At the HSE06 level, Mg₂N₃Ta (Cmc2₁) shows a net magnetization of 0.00 Bohr magnetons per atom.
According to r²SCAN+rVV10, double perovskite tricalcium tungstate has a net magnetization of 0.00 Bohr magnetons per atom.
At the r2SCAN level, Nb₈O₃₂Pr₇Sr (C2) (remark: 4f moments left out; the magnetic order is undecided) shows a net magnetization of 0.02 Bohr magnetons per atom.
At the r2SCAN level, O₃SiV (C2/c) shows a net magnetization of 0.00 Bohr magnetons per atom.
According to r²SCAN+rVV10, CuNiS₂ (R3m) has a net magnetization of 0.26 Bohr magnetons per atom.
According to r2SCAN, Al₃CuSm (I4mm) (remark: 4f moments left out) has a net magnetization of 0.00 Bohr magnetons per atom.
According to r2SCAN, Gd₂Ni₃Si (P6₃/mmc) (remark: the magnetic order is undecided) has a net magnetization of 0.00 Bohr magnetons per atom.
At the r2SCAN level, BiGdS₃ (R3c) (remark: the magnetic order is undecided) shows a net magnetization of 0.00 Bohr magnetons per atom.